Simulation summary

We ran HSE06 hybrid DFT on AgYPo₂ in #166 and found that its calculated E_gap is 1.28 eV. When α-TeO₂ (+3% biaxial strain in the (001) plane) is calculated with HSE06 hybrid DFT, the calculated E_gap is 3.89 eV. As measured, unstrained TeO2 (α, P41212) has an optical gap of 3.75 eV.